Computed values

DFT-PBEsol predicts that ZnNi2Ga (space group P4/mmm) (remark: without LO-TO splitting) has a highest phonon wavenumber at q = 0 (without LO–TO splitting) of 235 1/cm.